| formula | space group | system | functional | remark | vibrational frequency below which modes carry 50% of the phonon heat flux [THz] | phonon MFP at 50% thermal conductivity accumulation [nm] |
|---|---|---|---|---|---|---|
| cubic diamond (carbon) | - | F_C, q = +1, defect density 1×10²⁰ cm⁻³, RTA at 300 K, without phonon-carrier scattering | r²SCAN + T-matrix and Boltzmann transport | this method missed its lab check on dopants that give free carriers | 5.4 | 1100 |
| zinc-blende gallium(III) arsenide | F-43m | Ti_Ga, q = +1, defect density 1×10²⁰ cm⁻³, RTA at 300 K, without phonon-carrier scattering | PBEsol (partly with r²SCAN force constants) + T-matrix and Boltzmann transport | the same calculation in r2SCAN missed its lab check on dopants that give free carriers; the defect's scattering is probably a little low; from a small supercell, whose images affect the defect strongly | 1.4 | 150 |
| rutile stannic oxide | - | Ge_Sn, uncharged defects at 1E20/cm3, 300 K, relaxation-time approx. | HSE06 (partly with r²SCAN force constants) + T-matrix and Boltzmann transport | the same calculation in r2SCAN missed its lab check | 2.9 | 85 |
| beta-gallia | C2/m | Sc_Ga, RTA solution at 300 K for 1 × 10²⁰ charge-neutral defects per cm³ on octahedral gallium sites | PBEsol (partly with r²SCAN force constants) + T-matrix and Boltzmann transport | the same calculation in r2SCAN missed its lab check | 2.2 | 70 |
| zinc-blende Ge0.5Si0.5 | F-43m | Ta_Si, ordered model, charge +1, Ta relaxed off the site, like an interstitial beside a vacancy, no free-carrier scattering, 1e20 defects/cm³, 300 K, relaxation-time approximation | r²SCAN + T-matrix and Boltzmann transport | this method missed its lab check on dopants that give free carriers; the real, disordered material conducts heat much less well | 1.1 | 1000 |
| zinc-blende aluminium phosphide | - | H_i, q = +1, defect density 1×10²⁰ cm⁻³, RTA at 300 K, without phonon-carrier scattering | HSE06 (partly with r²SCAN force constants) + T-matrix and Boltzmann transport | the same calculation in r2SCAN missed its lab check on dopants that give free carriers; the defect's scattering is probably a little low; rough, as an atom is too loosely held to be harmonic | 4.0 | 74 |
| wurtzite gallium(III) nitride | P6_3mc | B_N, RTA at 300 K, 1×10²⁰ cm⁻³ defects in the +4 charge state, B displaced on relaxation into an interstitial–vacancy-like pair, without phonon–carrier scattering | HSE06 (partly with r²SCAN force constants) + T-matrix and Boltzmann transport | the same calculation in r2SCAN missed its lab check on dopants that give free carriers; the defect's scattering is probably a little low; from a small supercell, whose images affect the defect strongly; the force constants are rough | 1.4 | 1700 |
| 3C-SiC | F-43m | S on C's site, charge +2, no free-carrier scattering, 1e20 defects/cm³, 300 K, relaxation-time approximation | PBEsol (partly with r²SCAN force constants) + T-matrix and Boltzmann transport | the same calculation in r2SCAN missed its lab check on dopants that give free carriers; the defect's scattering is probably a little low; may not be converged in the phonon mesh | 3.7 | 910 |
| bixbyite indium sesquioxide | - | Sc_In, In site with C2 symmetry, neutral charge state, defect concentration 1×10²⁰ cm⁻³, T = 300 K, RTA | r²SCAN + T-matrix and Boltzmann transport | this method missed its lab check | 1.5 | 120 |
| cubic boron nitride | - | Ga_B, uncharged defects at 1E20/cm3, 300 K, relaxation-time approx. | r²SCAN + T-matrix and Boltzmann transport | this method missed its lab check | 11 | 86 |
| zinc-blende InAs | F-43m | Li on In's site, charge -2, no free-carrier scattering, 1e20 defects/cm³, 300 K, relaxation-time approximation | PBEsol (partly with r²SCAN force constants) + T-matrix and Boltzmann transport | the same calculation in r2SCAN missed its lab check on dopants that give free carriers; the defect's scattering is probably a little low; the change in the bonds probably reaches beyond the atoms calculated; the host's gap nearly or wholly closes in this functional | 0.74 | 360 |
| 3C-gallium(III) phosphide | - | Ta_Ga, charge state 0, 2 unpaired spins, defect concentration 1e20 cm⁻³, at 300 K in the relaxation time approximation | HSE06 (partly with r²SCAN force constants) + T-matrix and Boltzmann transport | the same calculation in r2SCAN missed its lab check; leaves out scattering by the defect's spin or reorientation; from a small supercell, whose images affect the defect strongly | 1.4 | 450 |